Compound & Symmetry & Case & Method & Result \\
\hline
FePdB₂ & Amm2 & - & DFT (PBEsol) & magnetic moment per atom 0.33 μ_B/atom \\
BaAl₂ZrO₆ & R32 & - & DFT (LDA) & theoretical direct band gap 3.020 eV \\
alpha-elemental boron & R3̄m & uniaxial strain ∥ [11̄00]: -0.75% & DFT (r2SCAN) & average lateral strain 0.117 % \\
ordered InSe₀.₅S₀.₅ & P3̄m1 & (0001) biaxial strain, ε = -3% & PBE+D3(BJ) & lowest optical-branch frequency at the BZ center (negative for an imaginary mode) 19.96 cm-1 \\